DFT results

| formula | space group | theory | result |
|---|---|---|---|
| triclinic C$_{10}$H$_{10}$ClCrNO$_3$ | P$\bar{1}$ | HSE | calculated band gap 3.27 eV |
| Rb6Au3ICl2 | C2/m | r2SCAN+rVV10 | mean Bader charge (Rb) 0.81 e; mean Bader charge (Au) -0.79 e; mean Bader charge (I) -0.79 e; mean Bader charge (Cl) -0.86 e |